## BaMgOPo (P63mc)
GGA-PBEsol results
bulk modulus B: 41 GPa

## Ta2AuAl (I4/mmm)
SevenNet-l3i5 (machine-learned potential) results
bulk modulus B: 197 GPa

## rhombohedral Ti₂V₂W₃ (#166)
SevenNet-0 (machine-learned potential) results
bulk modulus B: 210 GPa

## orthorhombic MgThN₂ (#59)
PET-OMat-S+D3(BJ) (machine-learned potential) results
bulk modulus B: 97 GPa

## orthorhombic Y₄SeS₃Cl₄ (#42)
rVV10 results
bulk modulus B: 32 GPa

## tetragonal Zr₈Co₂FeNi (#89)
GGA-PBEsol results
bulk modulus B: 122 GPa

## rhombohedral Sc₂ZnTiO₆ (#148)
HSE results
bulk modulus B: 158 GPa

## tetragonal InGa₂Al₂P₅ (#119)
GGA-PBEsol results
bulk modulus B: 82 GPa

## tetragonal CaScP (#129)
PET-MAD-S 1.6 (machine-learned potential) results
bulk modulus B: 67 GPa

## monoclinic HfTiVSi₆ (#8)
PET-OMAD-S (machine-learned potential) results
remark: doubtful: it relaxed to a cell whose proportions differ from the given one's by over 8%
bulk modulus B: 140 GPa

## cubic Ca₄Po₃S (#221)
GGA-PBEsol results
bulk modulus B: 40 GPa

## orthorhombic TaNb₂Au₆In₃ (#65)
PET-OMAD-S (machine-learned potential) results
bulk modulus B: 119 GPa

## Ti2Pt2GeSi (R3m)
GGA-PBEsol results
bulk modulus B: 174 GPa

## YAl2ScO6 (P1)
SevenNet-0 (machine-learned potential) results
bulk modulus B: 140 GPa

## trigonal Ta₃MoGe₂C₂ (#156)
MACE-MPA-0 (machine-learned potential) results
bulk modulus B: 212 GPa

## monoclinic Ta₃Mo₅ (#5)
PET-OMAD-S (machine-learned potential) results
bulk modulus B: 232 GPa

## hexagonal CsBeAs (#194)
GGA-PBEsol results
bulk modulus B: 39 GPa

## BaPb2Te3 (P-3m1)
GGA-PBEsol results
bulk modulus B: 40 GPa

## monoclinic Ca₆STeSe₄ (#12)
PET-MAD-S 1.6 (machine-learned potential) results
bulk modulus B: 50 GPa

## cubic ZrRhCuSn (#216)
MACE-MPA-0 (machine-learned potential) results
bulk modulus B: 159 GPa

## SrCu3O4 (P4/mmm)
SevenNet-l3i5 (machine-learned potential) results
bulk modulus B: 83 GPa

## Li2CdTi6C3 (Cm)
r²SCAN results
remark: doubtful
bulk modulus B: 87 GPa

## TaMo8 (I4/mmm)
EAM (force field) results
bulk modulus B: 255 GPa

## tetragonal Cu₂NiSiS₄ (#121)
GGA-PBEsol results
remark: not the ground state
bulk modulus B: 95 GPa

## cubic HfGe (#225)
r²SCAN results
bulk modulus B: 124 GPa

## trigonal MgYIr₂Ge₂ (#164)
HSE results
bulk modulus B: 127 GPa

## tetragonal Y₄Co₄SiGe₃ (#107)
GGA-PBEsol results
bulk modulus B: 104 GPa

## rhombohedral LuIn₃GaN₅ (#160)
PET-OMat-S (machine-learned potential) results
bulk modulus B: 124 GPa

## monoclinic YSc₃Al₄Sn₄ (#8)
GGA-PBEsol results
bulk modulus B: 75 GPa

## KInS2 (R3m)
GGA-PBEsol results
bulk modulus B: 48 GPa

## orthorhombic Hf₂TaWC₄ (#65)
PET-OMat-S (machine-learned potential) results
bulk modulus B: 281 GPa

## orthorhombic Ba₆Cu₂AuBi₃ (#71)
GGA-PBEsol results
bulk modulus B: 32 GPa